Computed values

With rev-vdW-DF2, we obtain for F migration toward the Si/Ti-terminated (210) face of TiSi from just beneath it (axes b < c < a, the most weakly bound atom of an adsorbed layer of 10.3 F atoms/nm² (10 per cell), with the others left on the surface, from its most stable site up to 2.15 Å deep to that on the surface) (remark: not checked against measurements; metastable, as a structure with a displaced host atom lies over 1 eV lower; not the effective barrier, as the route passes a lower minimum that would trap the atom) a transition-state energy relative to the initial state, excluding zero-point energy of 0.09 eV.
Calculations on inward hydrogen diffusion at Mo3Si(110) (Si-terminated) (hydrogen at 1.5 atoms per nm², moving from its lowest energy minimum at depths up to 2.15 Å to its lowest at depths of 2.15 to 4.3 Å) with r2SCAN+rVV10 on rescaled rev-vdW-DF2 geometries (remark: not checked against measurements; not the effective barrier, as the route passes a lower minimum that would trap the atom) yield a transition-state energy relative to the initial state, excluding zero-point energy of 0.64 eV.